{"formula": "delta-gallium(II) selenide", "sg": "#186", "case": "atomically thin sheet, 1 layer thick", "xc": "GLLB-SC", "reciprocal of the direction-averaged inverse hole effective mass [m_0]": 2.799}
{"formula": "Mo3Se5S", "sg": "#8", "xc": "GLLB-SC", "reciprocal of the direction-averaged inverse hole effective mass [m_0]": 0.854}
{"formula": "In3Se2S", "sg": "#8", "case": "atomically thin sheet, 1 layer thick", "xc": "vdW-DF2", "remark": "doubtful", "reciprocal of the direction-averaged inverse hole effective mass [m_0]": 3.643}
{"formula": "HfSSe", "sg": "#12", "case": "atomically thin sheet, N = 2 layers", "xc": "PBE+D3(BJ)", "reciprocal of the direction-averaged inverse hole effective mass [m_0]": 0.180}